Simulation summary

DFT-PBEsol run on Rb₇Au₅O₂ in Immm, #71, O-site F, sublattice concentration 1/4 (remark: doubtful: the cells may differ in a second way, such as a distortion that only some of them made, so their differences needn't come from the stated change) finished: lattice parameter along the a axis = 5.561 Å, cell parameter along the b axis = 9.416 Å, lattice constant c = 16.44 Å, lattice volume change on a per-atom basis = -0.529 %
DFT-r2SCAN run on NbPd₁₄Zn in P4/mmm, #123, Pd-site Li (site 1 of 5), sublattice concentration 1/28 finished: lattice parameter along the a axis = 5.553 Å, lattice constant c = 7.717 Å, average distance from the dopant site to its 12 nearest neighbors = 2.768 Å, lattice volume change on a per-atom basis = -0.454 %